DFT results

formula, case, theory, remark, result
nitrogen on the oxygen site near the interface of a-HfO₂ on a-InGaZn₄O₇, "2.8 Å into the amorphous HfO2 from interface 2, at a site bonded to 3 Hf + 1 Zn, Fermi level at the VBM of amorphous InGaZn4O7, against N2 molecules and O2 molecules", r²SCAN, one site in one model; includes a wider rearrangement of the stack; not checked against measurements, defect formation energy in charge state +3 2.01 eV; defect formation energy in charge state +2 2.66 eV
reaction Ru(acac)2(CO)2* → Ru(CH3C(O)CC(CH3)O)(acac)(CO)2* + H* on Al-terminated RuAl(100) precovered with 1.9 CH3CH(CH2)CH3 per nm², "1.61 nm² cell, acac: acetylacetonate", harmonic transition-state theory on r²SCAN+rVV10//rev-vdW-DF2, "the same calculation in rev-vdW-DF2 missed its lab check on clean surfaces' barriers; may be too fast, as any rise to the separated fragments isn't counted", log10 of the rate constant of the forward reaction in s⁻¹ at 200 °C 1.2; log10 of the rate constant of the forward reaction in s⁻¹ at 300 °C 3.2; log10 of the rate constant of the forward reaction in s⁻¹ at 400 °C 4.6